DFT results

Within HISS, VMo2 (I4/mmm) (remark: without LO-TO splitting) is found to have a highest optical phonon frequency at Γ of 335 cm-1.

Within PET-OMat-S (machine-learned potential), Pb<sub>6</sub>S<sub>3</sub>SeTe<sub>2</sub> (C2/m, No. 12) (shear strain of +3.6% between the [010] and [100] directions) (remark: without LO-TO splitting) is found to have a highest optical phonon frequency at Γ of 183 cm-1.

Within rVV10, ordered Ga<sub>0.5</sub>Al<sub>0.5</sub>Te<sub>0.125</sub>Se<sub>0.875</sub> (P3m1, No. 156) (+2% strain along the [11-20] axis, no transverse cell relaxation) (remark: without LO-TO splitting) is found to have a highest optical phonon frequency at Γ of 429 cm-1.

CaZnGa2Si (Imm2) was studied in GGA-PBEsol (remark: without LO-TO splitting), where its highest optical phonon frequency at Γ equals 364 cm-1.

BaPbCdO<sub>2</sub>Br<sub>2</sub> (Cm, No. 8) was studied in r²SCAN (remark: without LO-TO splitting), where its highest optical phonon frequency at Γ equals 504 cm-1.

ordered Ba<sub>0.5</sub>Ca<sub>0.5</sub>As (P-6m2, No. 187) (-2% axial strain in the [1-100] direction) was studied in SG4 (remark: without LO-TO splitting), where its highest optical phonon frequency at Γ equals 224 cm-1.

Within MACE-MPA-0 (machine-learned potential), Pb<sub>2</sub>Sn<sub>2</sub>HgS<sub>5</sub> (Cm, No. 8) (remark: without LO-TO splitting) is found to have a highest optical phonon frequency at Γ of 340 cm-1.

Within r²SCAN, Ca2HgO3 (R-3m) (remark: without LO-TO splitting) is found to have a highest optical phonon frequency at Γ of 683 cm-1.